DFT results

[rVV10] HfSeH2 (R-3m), sheet, 3 layers: hole effective mass (harmonic mean over directions) = 0.460 m0